First-principles data

displacement of 3 H2O from [Cd(H2O)7]²⁺(aq) by C2H6O7P2²⁻(aq) to form [Cd(C2H6O7P2)(H2O)4](aq), ligand, in any protonation state: 1-hydroxyethane-1,1-diphosphonate / r²SCAN-D4/SMD//B3LYP-D4 with no outer waters (remark: the same calculation in ωB97M-V/SMD missed its lab check; the method's mean absolute error on like measurements is 8.8 log units) / log K for binding at 25 °C: 14.4
electron ionization of gaseous Si5H12 with neutral loss of Si(SiH3)3 to leave SiH3⁺ and 2 free electrons / CCSD(T)//ωB97X-D3(BJ) (remark: not checked against measurements) / thermodynamic threshold energy at 0 K: 11.22 eV
gaseous ScI2(OH), name: hydroxodiiodoscandium / ωB97X-D3(BJ) / Hirshfeld atomic charge of Sc: 0.61 e / per-atom I Hirshfeld charge: -0.20 e / Hirshfeld charge on the OH ligand: -0.21 e
porous organosilica glass (SiCOH) with Me/Si = 2/3 (simulation cell: Si27C18O45H54), reaction Si-O + HBr → Si-Br + H-O of one molecule with one Si-O bond, scissile bond 1.63 Å, one site picked for low product energy, Si reaction center bound to 3 O and 1 C, departing O bound to 2 Si at 151° from the scissile bond / r²SCAN on r²SCAN+rVV10 geometries (remark: barely checked against measurements; the glass is a bond-switching model; probably about 0.2 eV too low, to judge by coupled cluster on molecules) / E(TS) − E(free molecule) − E(empty glass): 1.09 eV / activation energy E_a from the lowest-energy pre-reaction state at the bond: 1.25 eV